Al3Ga in Pm-3m
functional: HSE06 hybrid DFT
remark: doubtful: it includes the strain energy of another functional's geometry
ΔEf: 0.0 eV/atom

Ba4Hf3PbO12 in P4/mmm
functional: MACE-MPA-0 (machine-learned potential)
ΔEf: -3.1 eV/atom

Ba2HfS2Te2 in I4/mmm
functional: DFT-LDA
remark: doubtful: it includes the strain energy of another functional's geometry
ΔEf: -1.8 eV/atom

Sn2Sb2STe4 in P-3m1
functional: LAK
remark: doubtful: it includes the strain energy of another functional's geometry
ΔEf: -0.1 eV/atom

PdCu2 in P-3m1
functional: SevenNet-0 (machine-learned potential)
ΔEf: 0.0 eV/atom

SrCd2O3 in P-3m1
functional: GGA-PBEsol
ΔEf: -1.6 eV/atom

Cd2Y in Fd-3m
functional: HSE06 hybrid DFT
remark: doubtful: it includes the strain energy of another functional's geometry
ΔEf: -0.3 eV/atom

Hf2ZrSnSe2S6 in Cm
functional: vdW-DF
remark: doubtful: it includes the strain energy of another functional's geometry
ΔEf: -1.3 eV/atom